Simulation summary

Crystal & Symmetry & System & Method & Remark & min. E$_{g}$^dir (G0W0, r2SCAN start) [eV] & Difference between the direct and fundamental band gaps (G0W0 from r2SCAN) [eV] \\
\hline
BiCdS2Br & C2/m & start: r²SCAN & G0W0@r2SCAN & - & 2.74 & 0.00 \\
Ca$_{3}$C$_{3}$Br$_{2}$ & Cmcm & start: r²SCAN & G0W0@r2SCAN & - & 2.71 & 0.07 \\
digallium tritelluride & Cc & start: r²SCAN & G0W0@r2SCAN & - & 1.74 & 0.14 \\
Zn3MoN4 & Pmn21 & start: r²SCAN & G0W0@r2SCAN & - & 3.57 & 0.24 \\
BiHoTe$_{3}$ & R3m & start: r²SCAN & G0W0@r2SCAN & 4f levels left out & 1.35 & 0.07 \\
Zn$_{2}$SrAs$_{2}$ & P$\bar{3}$m1 & start: r²SCAN & G0W0@r2SCAN & - & 1.25 & 0.00 \\
Sc$_{15}$BiSr$_{16}$O$_{40}$ & Cm & start: r²SCAN & G0W0@r2SCAN & - & 5.02 & 0.01 \\